Within hybrid DFT (HSE06), Li in an interstitial position in yttrium aluminum nitride YAl3N4 [Cm, #8] (ordered alloy) is found to have a nearest-neighbor Li-N distance (charge state +1) of 2.07 angstrom.